Crystal	Space group	expt.	Method	Result
Pb4SeS2Te	C2/m	-	GGA-PBEsol	theoretical electronic band gap 0.31 eV
YNbSe4	I41/a	-	HSE12s	theoretical electronic band gap 1.10 eV
HfGe4SiN8	R3m	-	GGA-PBEsol	static relative permittivity 22.1
Ti2AlN MAX phase	-	band gap = 0 eV (MAX phase, a metal, no gap)	HSEsol	theoretical electronic band gap 0.00 eV